Calculated properties

Bi3RuAl2O9 [P-3m1] by GAM → DOS within ~0.4 eV of E_F 0.258 states/eV per atom, near-E_F spin polarization -74.88 %, max. atomic spin moment m_s 0.812 Bohr magnetons
ordered SrCoGe0.5Si0.5 [P4mm] by HSE06 → DOS within ~0.2 eV of E_F 0.380 states/eV per atom
TlVF8 [Amm2], in the TlNbF8 lattice by G0W0+BSE → median optical transition energy 10.01 eV
YTaN2O [Pmc2_1], at a pressure of 10 GPa by r²SCAN → volume per atom 12.0 Å^3/atom
SrZrBiSbO8 [Cm] by SevenNet-0 (machine-learned potential) → Voigt–Reuss–Hill shear modulus 52.39 GPa, E_Hill 137.3 GPa, Poisson's ratio (Voigt–Reuss–Hill average) 0.311, longitudinal acoustic velocity (polycrystalline average) 5.601 km s⁻¹, transverse sound velocity v_t of the polycrystalline aggregate 2.936 km s⁻¹, θ_D from elastic constants 400.8 K
Fe3Mn [P2/m] by PBEsol → heat of formation 0.05 eV/atom
Fe3B [I-42m] by HSE06 → theoretical E_g 0.00 eV
Pt3CuGe6 [R-3m], [0001] axis strained uniaxially by +2% by PBEsol → volume per atom 17.5 Å^3/atom
LaGdNi4Ga2 [P-6m2], at a pressure of 4 GPa by HSE06 → net magnetization 0.91 Bohr magnetons per atom
Hf3FeIr2 [P4/mmm], +2.4% (001) biaxial strain by r²SCAN (remark: doubtful) → net magnetization 0.16 Bohr magnetons per atom
BaGeO3 [R-3m], in the BaSiO3 lattice by HSE06 → ⟨d_NN⟩ 2.028 Å, ⟨d⟩ from the Ge site to its 6 NNs 1.869 Å
VMoSi3C5 [P3m1] by PET-MAD-S 1.6 (machine-learned potential) → volume per atom 11.1 Å^3/atom
VW3S4Te4 [Pm] by r²SCAN+D3(BJ) → DOS within ~0.4 eV of E_F 0.304 states/eV per atom
TiPt2S6 [R-3] by r²SCAN+D3(BJ) → theoretical E_g 1.05 eV
ordered Cu2Si0.25Ge0.75S3 [P1] by SevenNet-l3i5+D3(BJ) (machine-learned potential) → heat of formation -0.37 eV/atom
Al4B3P7 [Imm2] by r²SCAN → density 2.587 g/cc, ⟨d_NN⟩ 2.112 Å, cell length a 3.539 Å, lattice constant b 24.84 Å, unit cell dimension c 5.217 Å, average distance from the P site to the atoms in its nearest-neighbour shell 2.144 Å
In4Al2P3Sb2As [R3], -1.5% (10-10) biaxial strain by vdW-DF2 → volume per atom 29.5 Å^3/atom
C4Se6 [P2_1/c] by r²SCAN+D3(BJ) (remark: doubtful) → conduction-band effective mass 1.39 mₑ
Co2NiAl4 [R-3m] by HSE06 → theoretical E_g 0.00 eV
RhPt5Ni4 [P4/mmm] by MACE-MPA-0 (machine-learned potential) → frequency of the lowest Γ-point optical mode (negative values denote imaginary frequencies) 45.29 cm-1
Pb2CdZnO2S2 [P3m1] by HSE06 → theoretical direct band gap 2.883 eV
Sc3Au4 [I4/mmm] by r²SCAN → single-crystal elastic constant C33 162.4 GPa, single-crystal elastic constant C44 46.30 GPa, Poisson's ratio (Voigt–Reuss–Hill average) 0.323, longitudinal acoustic velocity (polycrystalline average) 3.788 km s⁻¹, transverse sound velocity v_t of the polycrystalline aggregate 1.938 km s⁻¹, θ_D from elastic constants 240.5 K
cubic perovskite SrNbO3 [Pm-3m], +1.6% biaxial strain in the (111) plane, other dimensions held by LDA → DOS within ~0.2 eV of E_F 0.249 states/eV per atom
TiNiCo6 [P4/mmm], P4/mmm order with 33% unlike pairs by N12 → net magnetization 1.01 Bohr magnetons per atom